Calculated properties

formula & space group & case & lab value & functional & remark & result \\
\hline
nickel(II) oxide & - & nanosheet, biaxial in-plane strain ε = -0.75% & - & CHGNet 0.3.0 (machine-learned potential) & - & energy relative to the unstrained structure 0.945 meV per atom; average in-plane stress (tensile positive) -0.548 N/m \\
Ga$_2$AlP$_3$ & I$\bar{4}$m2 & biaxially strained by -1.6% in the (001) plane & - & HSE06@PBE & - & calculated bandgap 2.2 eV \\
MnP-type platinum silicide & - & +1.6% uniaxial deformation along [001] & - & PET-OMAD-S (machine-learned potential) & - & energy relative to the unstrained structure 2.357 meV per atom; applied uniaxial stress (σ > 0 for tension) 3.111 GPa \\
IrAl$_3$ & R$\bar{3}$m & under uniaxial strain of -2.4% in the [1$\bar{1}$00] direction, other dimensions fixed & - & vdW-DF-cx & - & DOS near E$_F$ (about ±0.2 eV) 0.384 states/eV per atom; energy relative to the unstrained structure 6.166 meV per atom; applied uniaxial stress (σ > 0 for tension) -5.668 GPa \\
MgSiO3 & C2/m & +2% biaxial strain in the (001) plane & unstrained MgSiO3 (enstatite, Pbca): band gap 8.8 eV (300 K, normal-incidence specular reflectance) & PBEsol & - & calculated bandgap 4.3 eV \\
chromium oxybromide & - & nanosheet, biaxial in-plane strain ε = +1.5% & - & PBE+U & - & ionization potential 6.3 eV \\
Ta$_5$CrN$_6$ & P$\bar{3}$1m & - & - & PBE & - & DOS near E$_F$ (about ±0.4 eV) 0.359 states/eV per atom \\
PdCo$_4$Si$_{10}$ & I4/mmm & - & - & MACE-MPA-0 (machine-learned potential) & - & G$_{Hill}$ 54.03 GPa; polycrystalline Young's modulus (Hill) 147.0 GPa; elastic stiffness constant C$_{11}$ 273.1 GPa; elastic stiffness constant C$_{12}$ 100.6 GPa; elastic stiffness constant C$_{13}$ 155.1 GPa; elastic stiffness constant C$_{33}$ 215.8 GPa \\
ordered Cd$_{0.5}$Zn$_{0.5}$Te & P3m1 & under uniaxial strain of +1.5% in the [11$\bar{2}$0] direction, other dimensions fixed & - & PBEsol & - & ⟨d$_{NN}$⟩ 2.682 angstrom; shortest Te nearest-neighbour distance 2.637 angstrom; distance from Te to its farthest first-shell neighbor 2.801 angstrom \\
WNbSe$_3$Te & P3m1 & biaxially strained by +3% in the (0001) plane & - & rev-vdW-DF2 & - & V/N 23 Å3/atom \\
CuIn & P$\bar{3}$m1 & - & - & r2SCAN & - & V/N 19 Å3/atom \\
ordered W$_{0.5}$Mo$_{0.5}$Te$_2$ & P$\bar{3}$m1 & biaxially strained by +0.8% in the (0001) plane & - & rev-vdW-DF2 & - & (0001) out-of-plane strain -0.407 % \\
YNbC$_2$ & R$\bar{3}$m & - & - & PBEsol & - & electronic DOS g(E$_F$) 0.175 states/eV per atom; ⟨v$_F$⟩ 5.049 10⁵ m/s \\
ZrTiSiGe & Pmm2 & -3% uniaxial strain along [100] & - & WC & - & calculated bandgap 0.0 eV \\
VAlO$_3$ & R32 & +3% uniaxial deformation along [11$\bar{2}$0] & - & PBEsol & - & magnetic moment per atom 0.4 μ_B/atom \\
BiInS$_3$ & - & nanosheet, with the lattice vectors of BiInSe$_3$ & - & PBEsol & doubtful & electron affinity χ 5.2 eV \\